the zincblende AlN (110) surface (7.8 Å film) was studied in PBEsol+D3, where its electron affinity equals 3.2 eV. In experiments on AlN (P63mc), the electron affinity is 1.9 eV.
Within r2SCAN, the (001) surface of InCl in Cmcm (9.0 Å film) is found to have an electron affinity of 3.2 eV.
Within r2SCAN+D3(BJ), a nanosheet of rhombohedral GaTe in R3m (2 layers) is found to have an electron affinity of 3.8 eV.
the wurtzite CdSe (10-10) surface (14.8 Å film) was studied in HSEsol, where its electron affinity equals 4.3 eV. When CdSe (P63mc) is measured, the electron affinity is 4.95 eV (approximate value).